Computed values

r2SCAN run on AgCuFr2O4 (Amm2, #38), +3% uniaxial strain along [100] finished: atomic volume = 24.7 A^3/atom
MACE-MPA-0 (machine-learned potential) run on AgZn2GaTe4 (I-42m) finished: shear modulus (VRH average) = 16.99 GPa, Young's modulus E in the Hill approximation = 44.74 GPa, elastic tensor component C11 = 54.45 GPa, elastic tensor component C12 = 33.97 GPa, elastic tensor component C13 = 34.01 GPa, elastic tensor component C33 = 53.00 GPa
DD-RSH-CAM run on BaGe2Br6 (C2/m) finished: computed lowest direct band-gap energy E_dir = 4.102 eV
r2SCAN run on K2NbRuO6 (Fm-3m) finished: atomic volume = 12.1 A^3/atom
r2SCAN+D4 run on CdCl2-type Cl2Mg, +5.4% shear strain between [1-100] and [11-20] finished: strain energy Es = 5.865 meV per atom, shear stress τ = 1.560 GPa
HSE06+D3 run on H2HfSe (R-3m, #166), -3% biaxial strain in the (0001) plane finished: computed energy band gap = 0.96 eV
HSE06 run on Ag2Cu2LaLuZn6 (Imm2, #44), -1.6% biaxial strain in the (010) plane finished: computed energy band gap = 0.00 eV
r2SCAN run on Li2CS3 (P21/m) finished: computed energy band gap = 1.56 eV